Calculated properties

With r2SCAN, we obtain for a CoGaY(001) slab (space group Pnma) (Y-terminated, with Ga beneath) a local magnetic moment of the topmost Co atoms of 1.73 μB.

With r2SCAN, we obtain for a cubic GeS8V4(100) slab (terminated by 2 S, with 2 S and 2 V beneath) a local magnetic moment of the topmost V atoms of 1.31 μB.

With r2SCAN, we obtain for a SnV3(001) slab (space group Cmcm) (SnV3-terminated, with SnV3 beneath) a local magnetic moment of the topmost V atoms of 1.84 μB.

Calculations on the (001) surface of KMo2O2Cl7 (space group C2/c) (ending in Cl over Cl) with r2SCAN+U+rVV10 yield a local magnetic moment of the topmost Mo atoms of 0.40 μB.